rhombohedral yttrium oxide fluoride (R-3m) by r²SCAN => high-frequency dielectric constant ε∞ (r2SCAN) 3.24
Mg2AgB3 (R-3m) by r²SCAN => ρ(300 K) 10.7 μΩ-cm
TlCuO (I-4m2), temperature: 600, bands: hse06, carriers: holes, doping: 19 by strained cells' levels (r2SCAN, without spin-orbit coupling) => deformation potential constant for holes 1.3 eV
Ba2Ta5Nb10O32 (R3), gap: own, wavelength: 248, period: 100, width: 30, height: 150 by Meep, on r2SCAN => wire-grid extinction ratio (ER) at λ = 248 nm 41.6 dB, WGP transmittance at 248 nm 39 %
LiFe2Rh3O8 (P4332), temperature: 300, grain: 50 by Boltzmann equation in PET-OMat, on a structure that the potential relaxed and DFT didn't => relative weight of the Wigner coherence term in κ_lat at 300 K (BTE with an ML interatomic potential) 3.15 %, four-phonon scattering rate normalized to the total rate for heat-carrying phonons at 300 K (BTE with MLP force constants) 3.0 %, phonon MFP at 50% of cumulative κL at 300 K from the Boltzmann transport equation with an MLIP 144.4 nm, κph(300 K) along a from Boltzmann transport with a machine-learned force field 13.58 W/mK, lattice thermal conductivity κb at 300 K from BTE calculations with an ML potential 13.58 W/mK, c-axis phonon thermal conductivity κph at T = 300 K (Boltzmann transport equation, MLFF) 13.58 W/mK
hafnium oxysulfide (Pnma) by r2SCAN+rVV10 => net spin moment 0.00 μB/atom
Ag3GaAl5 (P3m1) by r²SCAN => shear modulus 30 GPa, modulus of elasticity 82 GPa
boron monosulfide (I4/m) by r²SCAN => atomic volume 13.6 Å3/atom